Calculated properties

Compound & Symmetry & Method & Result \\
\hline
W2CuAl5 & P4/mmm & r2SCAN meta-GGA & RMS Fermi velocity vF,rms 5.07 10⁵ m/s; ωp (E ∥ a) 1.80 eV; ωp (E ∥ b) 1.80 eV; Drude plasma frequency for E ∥ c 2.50 eV \\
ScAlF6 & Fm-3m & r2SCAN meta-GGA & mass per unit volume 2.78 g cm⁻³; energy relative to the most stable decomposition products -2 meV atom⁻¹; cohesive energy 5.68 eV/atom \\